CoSi (cobalt monosilicide) (P2_13), P on Si's site near Si on Co's site by RPBE (remark: not checked against measurements; may not be converged with the cell's size) -> formation energy referenced to P substituting for Co -0.59 eV